DFT results

| compound | system | theory | remark | result |
|---|---|---|---|---|
| Si(111) with a monolayer of H (one on each outermost Si atom) | etch step (*Si)3Si• + BCl3(g) → (*Si)3SiCl + BCl2(g) (the dangling bond taking Cl from BCl3), in-plane cell area of 1.15 nm² | rev-vdW-DF2//r²SCAN+rVV10 | r2SCAN+rVV10 missed its lab check on barriers; a state is metallic, and so sensitive to the k-mesh; semilocal DFT tends to lower or remove radicals' barriers | energy barrier from the adsorbed reactants to the transition state 1.28 eV; overall activation energy (maximum energy rise from any state to any later state, desorption included) 1.50 eV |
| isolated Te⁰–Au⁰ atom pair | lowest-energy electronic solution found, head-on encounter, energy as ECM | scalar-relativistic ωB97M-V | not checked against measurements | minimum internuclear distance at a collision energy of 1 eV 1.999 Å; minimum internuclear distance at a collision energy of 3 eV 1.914 Å; minimum internuclear distance at a collision energy of 10 eV 1.748 Å; minimum internuclear distance at a collision energy of 30 eV 1.538 Å; minimum internuclear distance at a collision energy of 100 eV 1.276 Å; minimum internuclear distance at a collision energy of 300 eV 1.029 Å |